DFT results

When Sc on Al's site in a stack of amorphous Al2O3 between Mo(110) electrodes with 6.2 more O per nm² (2.4 Å from the electrode's outer plane at interface 1, at a site bonded to 5 O, 8.9×10¹³ per cm²) is calculated with HSE06 (remark: one site in one model; a hybrid's energy for a metal is a doubtful reference; not checked against measurements), the formation energy at the electrode's Fermi level (against hcp Sc and fcc Al) is -1.48 eV.
When interstitial fluorine in a stack of amorphous Al2O3 sandwiched between Ru(0001) electrodes (at a depth of 3.5 Å into the electrode from interface 2, 10.5×10¹³ cm⁻²) is calculated with r2SCAN (remark: one site in one model; not checked against measurements), the E^f at E_F of the metal electrode, vs. F2 molecules is 2.66 eV.